ZrSSe (space group P3m1, #156), (0001) biaxial strain, ε = +3% by HSE12s → calculated smallest direct gap 1.950 eV
palladium silicide Pd2Si (space group Fm-3m, #225) by MACE-MPA-0 (machine-learned potential) (remark: without LO-TO splitting) → highest zone-center phonon frequency 293 cm-1